DFT results

Compound, Space group, Functional, Remark, Excess enthalpy over a mechanical mixture of Fm-3m Ba2NiBiO6 and Fm-3m Sr2NiBiO6 [meV/atom]
BaSrNiBiO6, I-4m2, vdW-DF2, doubtful: it includes the strain energy of another functional's geometry, 6.440